DFT results

Formula  Case  Method  Remark  Co 2p3/2 BE shift from the substrate signal [eV]
adsorbate-free CoSi2(111) cut to expose an intact Si-Co-Si sandwich layer  surface Co atom (bonded to 7 Si, and to C of the adsorbate; 0.2 Å below the adsorbate-free surface's top heavy atom) beside intact adsorbed Mo(CO)6, surface coverage 0.91 nm⁻²  PBEsol ΔSCF on r2SCAN+rVV10 geometries  its lab check passed, but had no case like this; at best metastable, as a reacted form is lower  0.41
bare Co(0001) surface  surface Co atom (bonded to 12 Co; 1.9 Å below the surface's top heavy atom; one of 16 alike)  PBEsol ΔSCF on r2SCAN+rVV10 geometries  about the mean of a spin-split line  0.08